{"compound": "α-PbO2-type TiO2 with 4 Mg for Ti and 8 Sb for Ti in 12 formula units", "system": "lowest arrangement found, stress-free, space group P-1", "method": "r²SCAN+rVV10", "remark": "not checked against measurements; the α-PbO2-type cell's phonons weren't tested", "mean bond length of Sb [Å]": 1.987, "effective coordination number of Sb": 5.8, "mean bond length of Mg [Å]": 2.067, "effective coordination number of Mg": 5.9}